DFT results

With LC-ωPBE-D3(BJ)/SMD//B3LYP-D4 with no outer waters and a literature proton hydration energy, we obtain for the aqueous deprotonation with ligand loss [Mn(OH)(H2O)5]⁺ → [Mn(OH)2(H2O)3] + H2O + H⁺ (remark: the same calculation in ωB97M-V/SMD missed its lab check; the method's mean absolute error on like measurements is 4.1 log units) a pKa (25 °C) of 12.3.

With r2SCAN, we obtain for WSi2 [I4/mmm] (C11b structure, in shear on (010) along [100], other stresses relaxed) an effective elastic constant of the slowest sound wave at shear strain γ = 14% of 112.0 GPa.

With r2SCAN ΔSCF on r2SCAN+rVV10 geometries, we obtain for a C atom (in C4H10Ga; bonded to 2 H, C and Ga; one of 2 alike) of the adsorbed product of the step N-H* + GaEt3 → N-GaEt2* + C2H6 on β-Si3N4(0001) surface with 6.0 NH2 and 6.0 NH groups per nm² (adsorption density 0.67 nm⁻²) (remark: its lab check passed, but had no case like this; the product may have lower forms) a C 1s BE (vs. E_vac of the adsorbate-free surface, one-point calibration to experiment) of 287.25 eV.

Calculations on Sn solute in TiSi2 [Fddd, no. 70] (element-rich limits at μ_i = μ_i(pure element) or where a vacancy formation energy reaches zero, other compounds neglected) with PBEsol on r2SCAN geometries (remark: not checked against measurements) yield an equilibrium E_a for interstitial diffusion from the ground-state site, Ti-rich of 4.98 eV and an equilibrium E_a for interstitial diffusion from the ground-state site, Si-rich of 3.98 eV.